Calculated properties

We ran transition-state theory on r2SCAN+rVV10 on the reaction O-Co(C5H5)* + H2S → O-Co(SH)* + CpH (co-reactant's ligand exchange; following O-H* + CoCp2 → O-Co(C5H5)* + CpH; the grafted Co is bonded to one O and one OH of the surface) on α-cristobalite SiO2(101) with 4.9 single Si-OH groups per nm² (1.63 nm² cell) (remark: this method missed its lab check on barriers; a higher saddle may lie on the way; a spin crossing wasn't calculated; its electronic state is in doubt; the products lie above the transition state; the reference surface isn't in its lowest form) and found that its decadic logarithm of the rate per available site in 1/s, from the gas phase over the barrier, at 1 Torr and 300 °C is 4.6 and its decadic logarithm of the rate per available site in 1/s, from the gas phase over the barrier, at 1 Torr and 400 °C is 4.1.